Calculated properties

Compound & Space group & Case & Method & Remark & Surface energy σ [J/m^2] \\
\hline
La₃Cu₃Sb₄(100) & I-43d, No. 220 & - & r2SCAN meta-GGA & may be polar & 1.05 \\
Ti2GeN4 & Fd-3m & (210) surface & r2SCAN meta-GGA & - & 1.79 \\
KAlAs₄(100) & Pnma, No. 62 & - & r2SCAN meta-GGA & perhaps lowered by a distortion & 0.58 \\
ordered SrHf₀.₅Ti₀.₅O₃(011) & Pc, No. 7 & - & r2SCAN meta-GGA & - & 1.30 \\